Mn<sub>2</sub>TlSbSe [I4mm] | DFT (r2SCAN) | atomic volume: 26.7 Å³ per atom